First-principles data

regular Si atom (as a self-trapping site) near the interface of monoclinic HfO2(001) on amorphous SiO2, 4-coordinated site (all O) in amorphous SiO$_{2}$, 0.6 Å away from interface 1 by DFT-r2SCAN (remark: one site in one model; a metastable level in HSE06; the carrier is trapped on other atoms nearby; involves a charge at which the stack's own anions bond to each other; the same calculation in HSE06 missed its lab check) => ε(+2/+1) − E$_{VBM}$ (monoclinic HfO$_{2}$) 0.33 eV